First-principles data

monoclinic lanthanum lutetium oxide (C2/m) (uniaxially strained by -0.75% along [010]) was studied in GGA-PBE, where its electron effective mass equals 1.30 m_e.
Within optB88-vdW, orthorhombic GeSi2O6 (C222) (biaxial ε∥ = +1%, (100) plane) is found to have an electron effective mass of 0.54 m_e.
Within r²SCAN, orthorhombic ScBa2NbO6 (Amm2) (remark: doubtful) is found to have an electron effective mass of 1.83 m_e.
SnSi7C8 (Cm) (+4.5% shear strain between [001] and [010]) was studied in r²SCAN, where its electron effective mass equals 0.35 m_e.
Within PBEsol+D3, monoclinic In3GaTeSe3 (Pm) (biaxial ε∥ = -1.5%, (001) plane) is found to have an electron effective mass of 0.10 m_e.
HfGeSi2O8 (P3m1) was studied in r²SCAN, where its electron effective mass equals 0.67 m_e.
orthorhombic Y2TiO5 (Cmcm) was studied in GGA-PBE (remark: doubtful), where its electron effective mass equals 4.48 m_e.
Within DFT-LDA, tetragonal InAl2F9 (P4/mmm) (under 1.5 GPa) is found to have an electron effective mass of 0.68 m_e.
Within r2SCAN+D3(BJ), trigonal In3Ga5Se6S2 (P3m1) (biaxial ε∥ = +2%, (0001) plane) is found to have an electron effective mass of 0.14 m_e.
A sheet of GaS was studied in GGA-PBE, where its electron effective mass equals 0.54 m_e.
rhombohedral NaLiTaVO6 (R3) was studied in GLLB-SC, where its electron effective mass equals 2.98 m_e.
K5AgSe3 (P-62m) was studied in PW91, where its electron effective mass equals 0.27 m_e.
Within vdW-DF2, rhombohedral Cd2SSe (R3m) (remark: doubtful: the gap is so narrow that the bands may be inverted) is found to have an electron effective mass of 0.05 m_e.
Within GGA-PBEsol, BaLiTeF (P4/nmm) is found to have an electron effective mass of 0.49 m_e.
monoclinic Sn2Si3O10 (C2) was studied in r²SCAN, where its electron effective mass equals 0.84 m_e.
Sc2Ge2S5 (P-3m1) was studied in vdW-DF-cx, where its electron effective mass equals 0.38 m_e.
Cs4PbCTe (R3m) was studied in GGA-PBE, where its electron effective mass equals 1.59 m_e.
Within GLLB-SC, trigonal Sn2SSe3 (P-3m1) (biaxial ε∥ = +1%, (0001) plane) is found to have an electron effective mass of 0.38 m_e.
A sheet of AlCl3 was studied in GGA-PBEsol (remark: doubtful), where its electron effective mass equals 1.37 m_e.
Within GGA-PBE, monoclinic KH2PO3S (Cm) (biaxial ε∥ = +1%, (100) plane) is found to have an electron effective mass of 0.46 m_e.
Within PBE+D3(BJ), NaSbTe2 (P3m1) is found to have an electron effective mass of 0.22 m_e.
monoclinic Al4PAs2Sb (Cm) was studied in r²SCAN (remark: doubtful), where its electron effective mass equals 0.33 m_e.
trigonal SnSiC2 (P3m1) (P3m1 chemical order, 38% hetero-pairs) was studied in GGA-PBEsol, where its electron effective mass equals 0.37 m_e.
monoclinic SnSiO4 (P21) (under 6 GPa) was studied in GGA-PBE, where its electron effective mass equals 0.39 m_e.